When Ba$_{3}$Ta$_{2}$S$_{7}$ [I4/mmm, tetragonal] is calculated with r2SCAN, the elongation of the crystal's equilibrium form is 1, the flatness of the Wulff construction is 1.34, the relative area of the most exposed facet family in the Wulff construction is 39 %, the weighted surface energy γ̄ (Wulff shape) is 0.48 J/m^2, the E$_{f}$ of a 5 nm nanoparticle is -1.737 eV/atom and the sphericity of the Wulff shape is 0.88. We ran r2SCAN+rVV10 on Ti$_{5}$CuBi$_{3}$ [P6$_{3}$/mcm, hexagonal] and found that its elongation of the crystal's equilibrium form is 1.16, its flatness of the Wulff construction is 1, its relative area of the most exposed facet family in the Wulff construction is 57 %, its weighted surface energy γ̄ (Wulff shape) is 1.31 J/m^2, its E$_{f}$ of a 5 nm nanoparticle is -0.055 eV/atom and its sphericity of the Wulff shape is 0.93. When Mn$_{3}$Co$_{4}$Si [I4/mmm, tetragonal] is calculated with r2SCAN, the elongation of the crystal's equilibrium form is 1, the flatness of the Wulff construction is 1.02, the weighted surface energy γ̄ (Wulff shape) is 2.453 J/m^2, the E$_{f}$ of a 5 nm nanoparticle is -0.089 eV/atom and the sphericity of the Wulff shape is 0.97. We ran r2SCAN on ThCu$_{2}$Ga$_{2}$ [P4/nmm, tetragonal] and found that its elongation of the crystal's equilibrium form is 1.01, its flatness of the Wulff construction is 1, its relative area of the most exposed facet family in the Wulff construction is 35 %, its weighted surface energy γ̄ (Wulff shape) is 1.48 J/m^2, its E$_{f}$ of a 5 nm nanoparticle is -0.276 eV/atom and its sphericity of the Wulff shape is 0.96. We ran r2SCAN on monazite-type YPO$_{4}$ and found that its elongation of the crystal's equilibrium form is 1.7, its flatness of the Wulff construction is 1, its relative area of the most exposed facet family in the Wulff construction is 52 %, its weighted surface energy γ̄ (Wulff shape) is 0.75 J/m^2, its E$_{f}$ of a 5 nm nanoparticle is -3.190 eV/atom and its sphericity of the Wulff shape is 0.86. We ran r2SCAN+rVV10 on DyGa [Cmcm, orthorhombic] and found that its elongation of the crystal's equilibrium form is 1.05, its flatness of the Wulff construction is 1.23, its relative area of the most exposed facet family in the Wulff construction is 48 %, its weighted surface energy γ̄ (Wulff shape) is 1.27 J/m^2, its E$_{f}$ of a 5 nm nanoparticle is -0.512 eV/atom and its sphericity of the Wulff shape is 0.90. When ordered Mg$_{0.4}$Cd$_{0.6}$Se [I$\bar{4}$m2, tetragonal] is calculated with r2SCAN+rVV10, the elongation of the crystal's equilibrium form is 1, the flatness of the Wulff construction is 1.04, the relative area of the most exposed facet family in the Wulff construction is 62 %, the weighted surface energy γ̄ (Wulff shape) is 0.54 J/m^2, the E$_{f}$ of a 5 nm nanoparticle is -0.894 eV/atom and the sphericity of the Wulff shape is 0.91. When BeCdSi2P4 [I-4] is calculated with r2SCAN+rVV10, the elongation of the crystal's equilibrium form is 1.14, the flatness of the Wulff construction is 1, the weighted surface energy γ̄ (Wulff shape) is 1.09 J/m^2, the E$_{f}$ of a 5 nm nanoparticle is -0.157 eV/atom and the sphericity of the Wulff shape is 0.94. We ran r2SCAN on Ti$_{2}$SnO$_{6}$ [P$\bar{3}$1m, trigonal] and found that its elongation of the crystal's equilibrium form is 1, its flatness of the Wulff construction is 1.224, its relative area of the most exposed facet family in the Wulff construction is 72 %, its weighted surface energy γ̄ (Wulff shape) is 0.99 J/m^2, its E$_{f}$ of a 5 nm nanoparticle is -2.709 eV/atom and its sphericity of the Wulff shape is 0.92. We ran r2SCAN+rVV10 on Sr$_{5}$In$_{2}$Bi$_{6}$ [Pbam, orthorhombic] and found that its elongation of the crystal's equilibrium form is 1.1, its flatness of the Wulff construction is 1.3, its relative area of the most exposed facet family in the Wulff construction is 35 %, its weighted surface energy γ̄ (Wulff shape) is 0.604 J/m^2, its E$_{f}$ of a 5 nm nanoparticle is -0.687 eV/atom and its sphericity of the Wulff shape is 0.93. When B1 MgS is calculated with r2SCAN+rVV10, the elongation of the crystal's equilibrium form is 1, the flatness of the Wulff construction is 1, the relative area of the most exposed facet family in the Wulff construction is 100 %, the weighted surface energy γ̄ (Wulff shape) is 0.63 J/m^2, the E$_{f}$ of a 5 nm nanoparticle is -1.597 eV/atom and the sphericity of the Wulff shape is 0.81. When Ti3Fe5P4 [Pm] is calculated with r2SCAN, the elongation of the crystal's equilibrium form is 1.03, the flatness of the Wulff construction is 1.012, the relative area of the most exposed facet family in the Wulff construction is 35 %, the weighted surface energy γ̄ (Wulff shape) is 1.81 J/m^2, the E$_{f}$ of a 5 nm nanoparticle is -0.625 eV/atom and the sphericity of the Wulff shape is 0.92. When YHf$_{2}$In$_{4}$ [I4/mmm, tetragonal] is calculated with r2SCAN+rVV10, the elongation of the crystal's equilibrium form is 1, the flatness of the Wulff construction is 1.07, the relative area of the most exposed facet family in the Wulff construction is 27 %, the weighted surface energy γ̄ (Wulff shape) is 1.456 J/m^2, the E$_{f}$ of a 5 nm nanoparticle is -0.135 eV/atom and the sphericity of the Wulff shape is 0.97. When SbTe [P$\bar{3}$m1, trigonal] is calculated with r2SCAN+rVV10, the elongation of the crystal's equilibrium form is 1, the flatness of the Wulff construction is 2.319, the relative area of the most exposed facet family in the Wulff construction is 53 %, the weighted surface energy γ̄ (Wulff shape) is 0.29 J/m^2 and the E$_{f}$ of a 5 nm nanoparticle is -0.018 eV/atom. When Ti$_{3}$SiN$_{2}$ [P6$_{3}$/mmc, hexagonal] is calculated with r2SCAN, the elongation of the crystal's equilibrium form is 1.9, the flatness of the Wulff construction is 1, the relative area of the most exposed facet family in the Wulff construction is 46 %, the weighted surface energy γ̄ (Wulff shape) is 1.946 J/m^2, the E$_{f}$ of a 5 nm nanoparticle is -1.331 eV/atom and the sphericity of the Wulff shape is 0.88. When LuThNi10 [Pmmm] is calculated with r2SCAN, the elongation of the crystal's equilibrium form is 1.05, the flatness of the Wulff construction is 1, the weighted surface energy γ̄ (Wulff shape) is 2.133 J/m^2, the E$_{f}$ of a 5 nm nanoparticle is -0.109 eV/atom and the sphericity of the Wulff shape is 0.97. When HoNi2Si3 [I4/mmm, No. 139] is calculated with r2SCAN, the elongation of the crystal's equilibrium form is 1.15, the flatness of the Wulff construction is 1, the weighted surface energy γ̄ (Wulff shape) is 1.68 J/m^2, the E$_{f}$ of a 5 nm nanoparticle is -0.524 eV/atom and the sphericity of the Wulff shape is 0.93. We ran r2SCAN+rVV10 on CeAuSb$_{2}$ [P4/nmm, tetragonal] and found that its elongation of the crystal's equilibrium form is 1.07, its flatness of the Wulff construction is 1, its weighted surface energy γ̄ (Wulff shape) is 0.94 J/m^2, its E$_{f}$ of a 5 nm nanoparticle is -0.607 eV/atom, its sphericity of the Wulff shape is 0.95 and its contribution of {001} to the surface area of the equilibrium crystal shape (ECS) is 0.5 %. When InSn2S4 [Cmmm] is calculated with r2SCAN+rVV10, the elongation of the crystal's equilibrium form is 1.43, the flatness of the Wulff construction is 1.365, the relative area of the most exposed facet family in the Wulff construction is 44 %, the weighted surface energy γ̄ (Wulff shape) is 0.31 J/m^2, the E$_{f}$ of a 5 nm nanoparticle is -0.498 eV/atom and the sphericity of the Wulff shape is 0.89. We ran r2SCAN on TiVN2 [P4/mmm] and found that its elongation of the crystal's equilibrium form is 1, its flatness of the Wulff construction is 1.03, its relative area of the most exposed facet family in the Wulff construction is 66 %, its weighted surface energy γ̄ (Wulff shape) is 1.51 J/m^2, its E$_{f}$ of a 5 nm nanoparticle is -1.494 eV/atom and its sphericity of the Wulff shape is 0.81. We ran r2SCAN on GdGaO$_{3}$ [Pnma, orthorhombic] and found that its elongation of the crystal's equilibrium form is 1.07, its flatness of the Wulff construction is 1, its relative area of the most exposed facet family in the Wulff construction is 57 %, its weighted surface energy γ̄ (Wulff shape) is 1.42 J/m^2, its E$_{f}$ of a 5 nm nanoparticle is -2.811 eV/atom and its sphericity of the Wulff shape is 0.931. When scheelite-type EuMoO$_{4}$ is calculated with r2SCAN, the elongation of the crystal's equilibrium form is 1, the flatness of the Wulff construction is 1.21, the relative area of the most exposed facet family in the Wulff construction is 48 %, the weighted surface energy γ̄ (Wulff shape) is 0.69 J/m^2, the E$_{f}$ of a 5 nm nanoparticle is -2.693 eV/atom and the sphericity of the Wulff shape is 0.93. We ran r2SCAN on Ba4GaO [P21/m] and found that its elongation of the crystal's equilibrium form is 1.02, its flatness of the Wulff construction is 1.06, its relative area of the most exposed facet family in the Wulff construction is 17 %, its weighted surface energy γ̄ (Wulff shape) is 0.353 J/m^2, its E$_{f}$ of a 5 nm nanoparticle is -0.943 eV/atom and its sphericity of the Wulff shape is 0.94. When Ga$_{2}$SiTe [I$\bar{4}$2d, tetragonal] is calculated with r2SCAN+rVV10, the elongation of the crystal's equilibrium form is 1.07, the flatness of the Wulff construction is 1, the relative area of the most exposed facet family in the Wulff construction is 36 %, the weighted surface energy γ̄ (Wulff shape) is 0.847 J/m^2, the E$_{f}$ of a 5 nm nanoparticle is -0.013 eV/atom and the sphericity of the Wulff shape is 0.97. We ran r2SCAN on Ni$_{4}$Ir [I4/m, tetragonal] and found that its elongation of the crystal's equilibrium form is 1, its flatness of the Wulff construction is 1.01, its relative area of the most exposed facet family in the Wulff construction is 66 %, its weighted surface energy γ̄ (Wulff shape) is 2.26 J/m^2, its E$_{f}$ of a 5 nm nanoparticle is 0.213 eV/atom and its sphericity of the Wulff shape is 0.93. We ran r2SCAN on ScIrGe [Pnma, orthorhombic] and found that its elongation of the crystal's equilibrium form is 1.05, its flatness of the Wulff construction is 1.12, its relative area of the most exposed facet family in the Wulff construction is 30 %, its weighted surface energy γ̄ (Wulff shape) is 1.686 J/m^2, its E$_{f}$ of a 5 nm nanoparticle is -0.812 eV/atom and its sphericity of the Wulff shape is 0.94. When CaP$_{3}$ [C2/m, monoclinic] is calculated with r2SCAN+rVV10, the elongation of the crystal's equilibrium form is 1.09, the flatness of the Wulff construction is 1.218, the relative area of the most exposed facet family in the Wulff construction is 34 %, the weighted surface energy γ̄ (Wulff shape) is 0.83 J/m^2, the E$_{f}$ of a 5 nm nanoparticle is -0.630 eV/atom and the sphericity of the Wulff shape is 0.92. When Li$_{2}$Cu$_{2}$ZrSe$_{4}$ [C2/m, monoclinic] is calculated with r2SCAN+rVV10, the elongation of the crystal's equilibrium form is 1.26, the flatness of the Wulff construction is 1.96, the relative area of the most exposed facet family in the Wulff construction is 40 %, the weighted surface energy γ̄ (Wulff shape) is 0.40 J/m^2, the E$_{f}$ of a 5 nm nanoparticle is -0.980 eV/atom and the sphericity of the Wulff shape is 0.807. We ran r2SCAN+rVV10 on Ti$_{7}$Bi [I4/mmm, tetragonal] and found that its elongation of the crystal's equilibrium form is 1, its flatness of the Wulff construction is 1.22, its weighted surface energy γ̄ (Wulff shape) is 1.73 J/m^2, its E$_{f}$ of a 5 nm nanoparticle is 0.176 eV/atom and its sphericity of the Wulff shape is 0.95. We ran r2SCAN+rVV10 on Ba3P6O6N8 [P-3] and found that its elongation of the crystal's equilibrium form is 1.11, its flatness of the Wulff construction is 1, its relative area of the most exposed facet family in the Wulff construction is 47 %, its weighted surface energy γ̄ (Wulff shape) is 1.04 J/m^2, its E$_{f}$ of a 5 nm nanoparticle is -1.749 eV/atom and its sphericity of the Wulff shape is 0.90. We ran r2SCAN on La$_{2}$NiZn [P2$_{1}$/m, monoclinic] and found that its elongation of the crystal's equilibrium form is 1.11, its flatness of the Wulff construction is 1.245, its relative area of the most exposed facet family in the Wulff construction is 24 %, its weighted surface energy γ̄ (Wulff shape) is 0.80 J/m^2, its E$_{f}$ of a 5 nm nanoparticle is -0.115 eV/atom and its sphericity of the Wulff shape is 0.91. When oP10-FeB$_{4}$ is calculated with r2SCAN, the elongation of the crystal's equilibrium form is 1.26, the flatness of the Wulff construction is 1.1, the relative area of the most exposed facet family in the Wulff construction is 38 %, the weighted surface energy γ̄ (Wulff shape) is 2.152 J/m^2, the E$_{f}$ of a 5 nm nanoparticle is 0.031 eV/atom and the sphericity of the Wulff shape is 0.93.